First-principles data

compound  space group  method  result
Mn2CoWO6  R3  PBE+U  V/N 11.7 Å³/atom
VTa2NbN4  P3m1  r2SCAN+rVV10  computed energy gap 0.00 eV